Simulation summary

Within HISS, Ag2MnCr2S6(0 1 0) surface in No. 12 (15.4 Å film) is found to have a calculated band gap of 1.10 eV.